Simulation summary

## surface dissociation step CH3CH* + * → CH2CH* + H* on Al/Sc-terminated Al3Sc(111)
rev-vdW-DF2 results
C-H distance in the transition state (breaking bond): 1.71 Å
magnitude of the transition state's imaginary frequency (rigid slab): 953 cm-1
net Bader charge on the adsorbate in the transition state: -1.73 e
zero-point correction to the forward barrier: -0.19 eV

## surface reaction CHNH2_ads → CNH2_ads + H_ads on single-crystal Ni(111)
rev-vdW-DF2 results
C-H distance in the transition state (breaking bond): 1.54 Å
magnitude of the transition state's imaginary frequency (rigid slab): 681 cm-1
net Bader charge on the adsorbate in the transition state: -0.19 e
zero-point correction to the forward barrier: -0.16 eV

## surface reaction CH3NC(CH3)N_ads → CH3C(N)NCH2_ads + H_ads on single-crystal Cu(111)
rev-vdW-DF2 results
C-H distance in the transition state (breaking bond): 1.77 Å
magnitude of the transition state's imaginary frequency (rigid slab): 852 cm-1
net Bader charge on the adsorbate in the transition state: -0.91 e
zero-point correction to the forward barrier: -0.20 eV

## dissociation of adsorbed CH3NHC into CH2NHC* and H* on Si-terminated CoSi2(111)
rev-vdW-DF2 results
C-H distance in the transition state (breaking bond): 1.53 Å
magnitude of the transition state's imaginary frequency (rigid slab): 1284 cm-1
net Bader charge on the adsorbate in the transition state: -0.97 e
zero-point correction to the forward barrier: -0.17 eV

## surface reaction CCH2CH2CCCH2CHC_ads → CCH2CH2CCCHCHC_ads + H_ads on single-crystal Ir(111)
rev-vdW-DF2 results
C-H distance in the transition state (breaking bond): 1.46 Å
magnitude of the transition state's imaginary frequency (rigid slab): 974 cm-1
net Bader charge on the adsorbate in the transition state: -0.74 e
zero-point correction to the forward barrier: -0.19 eV

## surface reaction CH3N_ads → CH2N_ads + H_ads on single-crystal Mo(110)
rev-vdW-DF2 results
C-H distance in the transition state (breaking bond): 1.56 Å
magnitude of the transition state's imaginary frequency (rigid slab): 942 cm-1
net Bader charge on the adsorbate in the transition state: -1.02 e
zero-point correction to the forward barrier: -0.13 eV

## the reaction CH3C(CH)CH* → CH3C(C)CH* + H* on N-terminated ε-TaN(10-11)
rev-vdW-DF2 results
remark: the barrier may be far too high, as the path may not begin at the reactant's lowest pose
C-H distance in the transition state (breaking bond): 1.60 Å
magnitude of the transition state's imaginary frequency (rigid slab): 837 cm-1
net Bader charge on the adsorbate in the transition state: -0.86 e
zero-point correction to the forward barrier: -0.13 eV

## surface dissociation step CHOH* + * → COH* + H* on Al/Ni-terminated NiAl(110)
rev-vdW-DF2 results
C-H distance in the transition state (breaking bond): 1.53 Å
magnitude of the transition state's imaginary frequency (rigid slab): 643 cm-1
net Bader charge on the adsorbate in the transition state: -0.86 e
zero-point correction to the forward barrier: -0.15 eV